Simulation summary

C$_{18}$H$_{10}$S$_4$ (P$\bar{1}$), at a pressure of 8 GPa by r²SCAN+D3(BJ) -> first-shell S bond distance (max.) 1.741 Å, dilatation ΔV/V -24.40 %